Calculated properties

Compound; Case; Theory; Remark; Formation energy at the electrode's Fermi level (against graphite and O2 molecules) [eV]
O site occupied by C in a stack of amorphous HfO2 between two TiN(001) contacts with an extra 5.2 O per nm²; in the electrode's outer plane at interface 1, at a site bonded to 1 Hf + 1 Ti, 8.6×10¹³ per cm²; LAK; "one site in one model; the defect moves or rebonds away from this site; includes a wider rearrangement of the stack; not checked against measurements"; 6.12